Simulation summary

| Formula | Symmetry | System | Functional | Valence band maximum below the vacuum level [eV] | measured |
|---|---|---|---|---|---|
| alpha-quartz SiO2 | P3221 | (0001) surface, 16.4 Å film | PW91 | 8.41 | SiO2 (amorphous): ionisation energy 9.4 eV |
| tetragonal hafnium oxide (100) surface | - | slab thickness = 8.9 Å | DFT-LDA | 5.42 | - |
| rock salt magnesium oxide (001) surface | - | slab thickness = 12.7 Å | DFT (PBE) | 5.23 | MgO (Fm-3m): ionisation energy 6.7 eV (MIES) |
| rock-salt ScN | Fm-3m | (110) surface, 6.4 Å film | RPBE | 3.34 | - |
| CrSnTe3 | - | two-dimensional structure | revTPSS | 4.79 | - |
| sphalerite-type cadmium telluride (110) surface | - | slab thickness = 11.5 Å | HSE06@PBE | 5.63 | ionisation energy 5.78 eV ((110) face, photothreshold) |
| BVS4 (100) surface | I-4 | slab thickness = 10.1 Å | DFT (PBE) | 5.23 | - |
| SnSSe | P2_1/m | two-dimensional structure, 2 ML | HSE03 | 6.46 | - |
| LiAgCl2 (10-10) surface | R-3m | slab thickness = 5.4 Å | r2SCAN meta-GGA | 6.25 | - |
| GeSi7 (010) surface | Cmm2 | H-capped slab of thickness 4.7 Å | HSE06@PBE | 5.41 | - |
| Al2PAs (010) surface | Cm | slab thickness = 9.9 Å | HSE06+D4 | 6.01 | - |
| MoW2S6 | Cm | sheet, 1 layer | PBE+D3(BJ) | 5.73 | - |